{"compound": "barium disilicide (BaSi2)", "space_group": "P4332, cubic", "system": "Na_Si, 1 in 16", "method": "LDA", "remark": "doubtful: it includes the strain energy of another functional's geometry", "ΔE_sub [eV]": 1.1}
{"compound": "Ba3CaIr2O9", "space_group": "P-3m1, trigonal", "system": "neutral N_i, 30-atom cell, from the pure elements", "method": "r2SCAN+rVV10", "remark": "doubtful: it includes the strain energy of another functional's geometry", "defect formation energy [eV]": 2.7}
{"compound": "Nb2IrPd", "space_group": "P4/mmm", "system": "(110) surface, 6.0 Å film", "method": "HSE06", "remark": "doubtful: it includes the strain energy of another functional's geometry", "surface energy per unit area [J m⁻²]": 2.4}
{"compound": "PdAsS(001)", "space_group": "P213, cubic", "system": "11.8 Å film", "method": "PBEsol", "surface energy per unit area [J m⁻²]": 0.5}
{"compound": "Pt3CuAl6", "space_group": "P3m1, trigonal", "method": "PET-OMAD-S (machine-learned potential)", "V/N [Å³ per atom]": 16}
{"compound": "In5N2PAs2", "space_group": "R3m, rhombohedral", "method": "BEEF-vdW", "density of electronic states g(E) within roughly 0.2 eV on either side of the Fermi level [states/eV per atom]": 0.086}
{"compound": "K2HgSnSe4", "space_group": "I-42m, tetragonal", "system": "Bi_Hg, 1 in 4", "method": "PBEsol", "theoretical max. energy gap near EF [eV]": 1.080, "theoretical occupied-unoccupied gap [eV]": 0.000, "lab value": "undoped K2HgSnSe4 (tetragonal): band gap = 2.01 eV"}
{"compound": "MoRh3Zn2(101)", "space_group": "P4/mmm, tetragonal", "system": "8.2 Å film", "method": "r2SCAN", "surface energy per unit area [J m⁻²]": 2.3}